Q: What does rev-vdW-DF2 give for surface-bound CHCHCHCHCH on silicon-terminated NbSi₂(101̄2)?
A: The shortest interfacial C–Si bond, adsorbate C to surface Si is 1.86 angstrom, the shortest interfacial C–Nb bond, adsorbate C to surface Nb is 2.38 angstrom and the maximum C–C bond distance in the adsorbate is 1.45 angstrom.

Q: What does transition-state theory on RPBE//r2SCAN+rVV10 give for the etch step (*Si)SiH(OH)2 + HCl(g) → *SiH + SiHCl(OH)2(g) (HCl breaking the last Si-Si back bond) on Si(111) with a monolayer of H (one on each outermost Si atom) (1.15 nm² cell) (remark: r2SCAN+rVV10 missed its lab check on barriers)?
A: The log10 of the forward rate per vacant site (s⁻¹) from the gas at a reactant partial pressure of 1 Torr and 25 °C is -22.2, the log10 of the forward rate per vacant site (s⁻¹) from the gas at a reactant partial pressure of 1 Torr and 250 °C is -11.9 and the log10 of the forward rate per vacant site (s⁻¹) from the gas at a reactant partial pressure of 1 Torr and 600 °C is -6.2.

Q: What does B2GP-PLYP-D3(BJ)//ωB97X-D3(BJ) give for gaseous CoCl2(C2H4) (name: dichloro(ethylene)cobalt) (remark: not checked against measurements; a ground state's spin is unsure)?
A: The adiabatic ionization potential is 9.41 eV.

Task: estimate the r2SCAN+rVV10 result for wurtzite ZnO doped with 16.7% Mg on the cation sites (stress-free, one quasi-random Zn40Mg8O48 cell, single domain) (remark: not checked against measurements).
Answer: C11 209 GPa, C12 129 GPa, C13 114 GPa, C33 211 GPa and C44 39 GPa

Q: What does r2SCAN-D4//ωB97X-D3(BJ) give for the gas-phase dissociative electron attachment e⁻ + SiMe4 → SiMe3 + CH3⁻ (remark: not checked against measurements)?
A: The thermochemical threshold at 0 K is 3.75 eV.

Task: estimate the LDA result for the rutile polymorph of TiO₂ ((101) film at +1% biaxial strain, space group P21/c, the ideal rutile cell's axes) (remark: the same calculation in PBEsol on the r2SCAN+rVV10 structure missed its lab check).
Answer: electronic dielectric constant along a 7.35, ε_∞ along b 7.39 and cc component of the high-frequency dielectric tensor ε_∞ 8.94

Q: What does RPBE//rev-vdW-DF2 give for the reaction cyclo[C(CH3)CH2CHCHCHCH]* → PhMe* + H* on Mo(110) (remark: not checked against measurements)?
A: The reaction energy at infinite separation of the adsorbed species is -0.98 eV.

Task: estimate the r2SCAN result for a Zn atom (bonded to 4 O and 1 H; to 4 O without the defect; 1.99 Å from the defect) at interstitial H (charge -1; as H on metal; nearest metals In at 1.8 Å, Zn at 2.0 Å, Ga at 2.9 Å, Ga at 3.0 Å and Ga at 3.2 Å) in a-InGaZnO₄ (remark: such values missed their lab check; a learned potential made the glass; usually not the lowest form at this charge; includes a lasting rearrangement of the glass).
Answer: ⁶⁷Zn quadrupole coupling constant (C_Q) 22.0 MHz and asymmetry η_Q of the quadrupole coupling tensor 0.57

Q: What does r2SCAN give for an In atom (bonded to 5 O; 3.71 Å from the defect) at interstitial H (charge -1; as a hydroxyl; nearest metals Zn at 2.2 Å, In at 2.4 Å, In at 2.6 Å, Ga at 2.7 Å and Zn at 3.2 Å) in amorphous oxide with a metal composition of In:Ga:Zn = 4:1:1 (remark: not checked against measurements; a learned potential made the glass; the structure isn't a minimum in HSE06; metals trap two of the electrons, and in HSE06 such forms are almost never as stable as charge +1; includes a lasting rearrangement of the glass; without the cell's charged background, about 0.2 eV higher per unit of positive charge; with the core hole its sign may differ)?
A: The initial-state contribution to the In 1s binding energy shift from the average over In atoms in the defect-free film is 0.10 eV and the defect-induced initial-state shift in the In 1s binding energy of the same atom is 0.14 eV.

Q: What does r2SCAN give for bixbyite In2O3 (Ia-3) (S6-symmetric In site)?
A: The on-site IFC of In (softest axis) is 10.5 eV/Å², the In self-force constant in the principal direction of intermediate stiffness is 19.1 eV/Å² and the In self-force constant along the stiffest principal axis is 19.1 eV/Å².

Q: What does rev-vdW-DF2//r2SCAN+rVV10 give for the etch step (*N)2(*NH)SiF + H2O(g) → (*N)2SiF(OH)···*NH2 (H2O adding across the Si-N back bond (to *NH); biaxially strained by -2%) on β-Si3N4(0001) with 6.0 NH2 and 6.0 NH per nm² (1.44 nm² cell) (remark: not checked against measurements)?
A: The E_ads = E(surface + reactant) − E(surface) − E(reactant) is -0.42 eV and the energy change on forming the product from the separated reactants is 0.64 eV.

Q: What does r2SCAN+rVV10//rev-vdW-DF2 give for Al(N(CH₃)₂)3* + Ta(CH₃)₃Cl₂* → Al(N(CH₃)₂)3Cl* + Ta(CH₃)₃Cl* on the Al-terminated Al₃Ta(110) surface (remark: the same calculation in rev-vdW-DF2 missed its lab check; an adsorbed state has a lower form, perhaps behind a barrier)?
A: The energy barrier measured from the isolated adsorbed reactants is 0.44 eV.

Task: estimate the r2SCAN result for the Y_Hf defect in HfO₂ (Pca2₁) (in its lowest form at each charge) (remark: not checked against measurements).
Answer: minimum eigenvalue of the elastic dipole tensor P(q = -1), electron chemical potential at the VBM (positive for a defect that expands the host) 7.4 eV, elastic dipole P_mid (intermediate eigenvalue, positive for outward expansion of the crystal), charge -1, E_F = VBM 10.2 eV and highest principal component of the elastic dipole tensor, P_max (charge state -1, Fermi level at the valence band maximum, positive for expansion of the host) 13.6 eV

Q: What does r2SCAN + Boltzmann transport with a constant relaxation time give for Ti₆O (P3̄1m) (r2SCAN structure) (remark: this method missed its lab check on Hall coefficients for a constant mean free path; the mean Hall coefficient's sign depends on the scattering that is assumed; so anisotropic that a polycrystal's value can lie far from the mean)?
A: The ordinary Hall coefficient R_0 at 295 K in a weak field parallel to a (negative for electron-like carriers) is -1.95 ×10⁻¹⁰ m³/C, the normal Hall coefficient at 295 K in a weak magnetic field parallel to c (negative for n-type conduction) is -1.24 ×10⁻¹⁰ m³/C and the direction-averaged ordinary low-field Hall coefficient R_H at 295 K (negative for electrons) is -1.71 ×10⁻¹⁰ m³/C.

Task: estimate the r2SCAN+rVV10 result for ethylene glycol adsorbed on hydroxylated α-Al2O3(0001), with 15.3 bridging OH per nm² (coverage 0.73 per nm², intact).
Answer: minimum H···O distance of the O–H···O hydrogen bonds donated by the adsorbate 1.69 angstrom and largest O-H bond length change, adsorbed minus free molecule 0.028 angstrom

Task: estimate the B3LYP-D4/C-PCM result for the first intermediate in the aqueous cleavage of the Si-O bond of Si(OH)3-OSiH3 (a cluster model of SiO2) by HF with H3O⁺ (3 further explicit waters, etchant at 1 mol/L, its parts already together, associative path; at this point: adduct).
Answer: Si–O distance to the leaving group 1.759 angstrom, silicon–fluorine distance in the new bond 1.730 angstrom and angle between the newly bound group and the leaving group at the reaction center 177 deg

Task: estimate the PBE0-D3(BJ) result for the gas-phase reaction YCp2I → YCp2 + I (remark: not checked against measurements).
Answer: enthalpy of bond dissociation at 298 K 398.3 kJ mol⁻¹ and ΔS of reaction at T = 298 K and p = 1 bar 133 J/(mol K)

Q: What does r2SCAN + Landauer transport give for S interstitial at the asymmetric 70° (10 6̄ 4̄ 1)/(8 6̄ 2̄ 9̄) grain boundary in hcp Ru (site ranked 3 of 76 from the most stable by a learned potential, 0.99 solute atoms per nm²) (remark: this method missed its lab check on pure metals' clean boundaries)?
A: The solute-induced increase in specific grain boundary resistance is 0.023 fΩ m², the specific resistance is 0.782 fΩ m², the mean probability of electron backscattering into the (10 6̄ 4̄ 1) grain for incidence from that grain is 52.4 %, the mean probability of electron backscattering into the (8 6̄ 2̄ 9̄) grain for incidence from that grain is 58.1 % and the G/A (Landauer) is 0.7061 ×10¹⁵ S/m².

Q: What does r2SCAN+rVV10 give for CHF₃ adsorbed on the α-quartz SiO₂ (0001) surface (9.7 geminal silanols nm⁻²) (coverage 0.70 per nm², intact)?
A: The slab deformation energy is 0.01 eV, the E(adsorbate in adsorbed geometry) − E(relaxed free adsorbate) is 0.00 eV, the interaction energy between the deformed adsorbate and the deformed surface is -0.29 eV, the E_ads,nl (nonlocal dispersion part of the adsorption energy) is -0.14 eV, the zero-point vibrational energy difference upon adsorption is 0.02 eV and the highest adsorbate harmonic frequency is 3127 1/cm.

Task: estimate the ωB97X-D3(BJ) result for gaseous SiH3OO⁻ (singlet, rearranged, anion of: silylperoxyl radical).
Answer: distance between the closest pair of silicon and hydrogen atoms 1.513 angstrom, distance between the closest pair of silicon and oxygen atoms 1.680 angstrom and oxygen–oxygen distance 1.527 angstrom

Task: estimate the RPBE//rev-vdW-DF2 result for OH* on Al/Ni-terminated NiAl(110) (0.94 nm² cell) (remark: not checked against measurements; the surface itself rearranges).
Answer: average formation energy per adsorbed species at 12.8 per square nanometre, relative to H₂O and H₂ in the gas phase -0.45 eV and average formation energy per adsorbed species at 14.9 per square nanometre, relative to H₂O and H₂ in the gas phase -0.40 eV

Task: estimate the HSE06 on r2SCAN+rVV10 geometries result for a 180° wall with an (100) wall plane in the polar o-phase (Pca2_1) of Hf₀.₇₅Zr₀.₂₅O₂ (with the tetragonal pattern kept and the polar layers shifted by half a cell, cations ordered with one Zr in each 12-atom cell) (remark: not checked against measurements).
Answer: domain-wall energy 369.1 mJ/m²

Task: estimate the transition-state theory on rev-vdW-DF2//r2SCAN+rVV10 result for the reaction [C6H4N3]* + Ru(EtCp)2 → EtCp* + [C6H4N3]Ru(EtCp)* (Ru(EtCp)2 = bis(ethylcyclopentadienyl)ruthenium) at a full inhibitor layer of benzotriazole (bound by benzotriazole → C6H4N3* + ½ H2; 4.7 per nm²) on clean copper (111) surface (1.48 nm² cell, gas at 10 Pa) (remark: not checked against measurements; a surface atom is drawn up, over an unknown barrier; from a constrained structure, not a true saddle; the final products' energy is unknown; with estimated vibrations).
Answer: log10 of the net rate per site in s⁻¹ at 150 °C, ignoring competing reactions -69.9, log10 of the net rate per site in s⁻¹ at 250 °C, ignoring competing reactions -56.6 and log10 of the net rate per site in s⁻¹ at 350 °C, ignoring competing reactions -47.6

Task: estimate the TASK result for near-interface N vacancy in Si₂N₂O/Si(001) (2.6 Å into the amorphous Si2N2O from interface 2, at a site bonded to 3 Si) (remark: one site in one model; the defect moves or rebonds away from this site; a lower state of another sort isn't counted; the same calculation in HSE06 missed its lab check).
Answer: (+1/0) charge transition level above the Si VBM 0.69 eV